First-principles data

Formula	Space group	System	Method	Result
CoAg	P63/mmc	spins alternating (11-20) planes	DFT-PBE	density of states within about 0.4 eV of the Fermi level 1.544 states/eV per atom; largest spin moment on one atom 1.637 μB; energy relative to the ferromagnetic start 192.1 meV per Co atom
SnIBr	P4/nmm	-	PET-OMat-S (machine-learned potential)	volume 36.8 Å³ per atom
silver lithium nitride AgLi2N	P4/mmm	-	PET-OMat-S (machine-learned potential)	volume 16.0 Å³ per atom
ZrTiGe2	Amm2	-2% biaxial strain in the (001) plane	AM05	density of states within about 0.2 eV of the Fermi level 0.386 states/eV per atom